First-principles data

r²SCAN+rVV10 gives rocksalt-structured AlN with substitutional Cr at a cation fraction of 33.3% (stress-free, one quasi-random Al32Cr16N48 cell) (remark: the same calculation in HSE06 missed its lab check; an electronic state is unsure) a calculated band gap (counting any defect levels) of 0.84 eV.
scalar-relativistic PBE0 predicts that the isolated neutral He–I diatomic system (lowest electronic state found, relative to the separate atoms) (remark: not checked against measurements) has an interaction energy (0.35 Å apart) of 641.4 eV, an interaction energy (0.4 Å apart) of 461.5 eV, an interaction energy (0.45 Å apart) of 343.6 eV, an interaction energy (0.5 Å apart) of 262.4 eV, an interaction energy (0.6 Å apart) of 159.9 eV and an interaction energy (0.7 Å apart) of 99.50 eV.
r²SCAN on r²SCAN+rVV10 geometries predicts that a C atom (in C4F6, which has no bond to the surface; bonded to 2 F and 2 C; one of 2 alike) of reacted octafluorocyclobutane (split into C4F6 (with no bond to the surface) and 2 × F (on Si)) on adsorbate-free Si(100) with buckled Si-Si dimers in a p(2×2) arrangement (coverage 0.85 per nm²) (remark: other products may be lower) has a Bader charge of C (ground state) of 1.32 e, a Bader charge of C (with the core hole, counting its charge) of 0.32 e, an adsorbate's gain of Bader electrons with the core hole (which overstates the charge transfer) of 0.09 and a range of the initial-state C 1s shifts over the like atoms (highest less lowest) of 0.09 eV.
r²SCAN+rVV10 predicts that the reaction Ru(cymene)(chd) → C16H21Ru* + H* (by C-H scission; Ru(cymene)(chd) = (1,3-cyclohexadiene)(p-cymene)ruthenium) at a full inhibitor layer of (dimethylamino)trimethylsilane (bound by SiMe3(NMe2) → SiC5H14N* + ½ H2; 1.9 per nm²) on bare Ru(0001) (1.57 nm² cell) (remark: the inhibitors move aside, over an unknown barrier) has a reacting C-H distance at the transition state of 1.64 Å, a reacting H-Ru distance at the transition state of 1.70 Å and a reacting C-Ru distance at the transition state of 2.20 Å.